Simulation summary

At the HSE06 on r²SCAN geometries level, an O atom (neighbours Ga at 1.82 Å (which has 3 O), Ga at 1.83 Å (4 O), Zn at 2.02 Å (5 O); 2.79 Å from the defect) at an O vacancy (charge +1; the missing O was bonded to 1 Ga and 2 Zn; nearest metals Ga at 1.6 Å, Zn at 2.0 Å, Zn at 2.4 Å, Ga at 2.7 Å and Ga at 2.7 Å) in InGaZnO₄ quenched into the amorphous state at 270 K ps⁻¹ (remark: not checked against measurements; a learned potential made the glass; this form is never the stable one in HSE06) shows a contact hyperfine parameter for O-17 of -65.9 MHz, a ¹⁷O HFC tensor principal value of least magnitude of -57.2 MHz, a ¹⁷O hyperfine principal value (intermediate in magnitude) of -57.8 MHz and a principal value of A(¹⁷O) with the largest magnitude of -82.6 MHz.